First-principles data

Within r²SCAN+U, K2NiF4-type La2NiO4 is found to have a me* in the ab plane of 0.52 m₀ and a me* along c of 0.79 m₀.